Computed values

We ran HSE06 on a pair made of a nitrogen atom occupying an oxygen lattice site and an aluminum monovacancy in θ-aluminum(III) oxide (charge 0, spin 1, on the Al site with 4 O at a mean 1.77 Å and the O site with 3 Al at a mean 1.83 Å, about Cs symmetry) (remark: such values missed their lab check; not corrected for spin contamination) and found that its spin-spin dipolar zero-field splitting parameter D is 41761 MHz and its unsigned ZFS E value (electron spin dipolar term only) is 262 MHz.
We ran r²SCAN on HSE06 geometries on a pair made of beryllium on a lattice site and nitrogen on a lattice site in cubic diamond (carbon) (charge +1, spin 1, about C3v symmetry) (remark: such values missed their lab check; not corrected for spin contamination) and found that its spin-spin dipolar zero-field splitting parameter D is 1611 MHz and its unsigned ZFS E value (electron spin dipolar term only) is 0.00 MHz.
We ran r²SCAN on HSE06 geometries on Sc on Al's site next to interstitial N in wurtzite AlN (P63mc) (charge +1, spin 1, about Cs symmetry) (remark: such values missed their lab check; not corrected for spin contamination; values under 150 MHz may be the supercell's) and found that its spin-spin dipolar zero-field splitting parameter D is 21168 MHz and its unsigned ZFS E value (electron spin dipolar term only) is 40 MHz.